an interstitial O2 molecule in amorphous In-Zn oxide (In:Zn = 1:2), Fermi level at the conduction band minimum, against O2 gas by DD-PBE0 (remark: a learned potential made the glass; not checked against measurements, and a related check on crystals missed; without dispersion) => site-to-site standard deviation of the formation energy E_f in the 0 charge state (sites beside voids) 0.52 eV